Simulation summary

Q: What does HSE06 at r2SCAN's lattice give for a complex of antisite C on the Si sublattice and a Cl substitutional on C in 4H-SiC (4H polytype, charge state 0, point group Cs)?
A: The mean separation of the defect's carbon atom from 3 neighbouring carbon atoms is 1.607 angstrom.